Calculated properties

We ran r2SCAN meta-GGA on an ordered alloy with Sb on 1 of 16 Ru sites in Ru (space group P63/mmc) (neutral Ru15Sb cell of symmetry P-6m2) (remark: good to about 1 Å³) and found that its misfit volume per Sb solute atom with respect to the pure host is 6.1 Å^3.